Simulation summary

Within OFR2, hexagonal C2GeInTi4 (P-6m2, No. 187) (remark: doubtful: it includes the strain energy of another functional's geometry) is found to have an E_f of -0.86 eV/atom.
Within optB88-vdW, monoclinic Ba6SSeTe4 (C2/m, No. 12) (remark: doubtful: it includes the strain energy of another functional's geometry) is found to have an E_f of -2.00 eV/atom.
orthorhombic La-Cu-Sn compound La2Cu2Sn (Cmmm, No. 65) was studied in GAM (remark: doubtful: it includes the strain energy of another functional's geometry), where its E_f equals -0.24 eV/atom.
Within LDA, tetragonal zirconium tantalum silicide (ZrTaSi) (I4/mmm, No. 139) is found to have an E_f of -0.76 eV/atom.
tetragonal beryllium mercury sulfide (BeHgS2) (P-4m2, No. 115) was studied in PBEsol, where its E_f equals -0.57 eV/atom.
TiNbRu4Al2 (Pmm2) was studied in PBEsol, where its E_f equals -0.39 eV/atom.
monoclinic Y-Pt-Ga compound Y2PtGa3 (Cm, No. 8) was studied in HSE06 (remark: doubtful: it includes the strain energy of another functional's geometry), where its E_f equals -1.00 eV/atom.
trigonal Ag-Au-In-Sn compound Ag3AuInSn (P3m1, No. 156) was studied in r2SCAN, where its E_f equals 0.05 eV/atom.
Cd3PbTe4 (Pmm2) was studied in r2SCAN, where its E_f equals -0.47 eV/atom.
tetragonal Ta-Rh-Cu compound Ta2RhCu (P4/mmm, No. 123) was studied in PBEsol, where its E_f equals -0.14 eV/atom.
Within PET-OMat-S (machine-learned potential), monoclinic ordered K0.5Na0.5GeH3 (Pm, No. 6) (remark: doubtful: it relaxed to a cell whose proportions differ from the given one's by over 8%) is found to have an E_f of -0.10 eV/atom.
orthorhombic zirconium vanadium gallium nitride (ZrV5Ga2N2) (Amm2, No. 38) was studied in PET-OMat-S (machine-learned potential), where its E_f equals -0.73 eV/atom.
cubic platinum palladium silicide (PtPdSi) (F-43m, No. 216) was studied in TM, where its E_f equals -0.67 eV/atom.
Within r2SCAN, monoclinic Cd4Mg2S3Se3 (Cm, No. 8) is found to have an E_f of -0.97 eV/atom.
Within TM, orthorhombic Zr-Ti-Pd-Zn compound ZrTi2Pd3Zn6 (Imm2, No. 44) (remark: doubtful: it includes the strain energy of another functional's geometry) is found to have an E_f of -0.42 eV/atom.
BaCaCu4Si4 (Cmmm) was studied in r2SCAN, where its E_f equals -0.32 eV/atom.